First-principles data

Sm(BH4)3 [Fm-3c, no. 226]
functional: DFT-HSE06
remark: 4f levels left out
computed band gap: 5.8 eV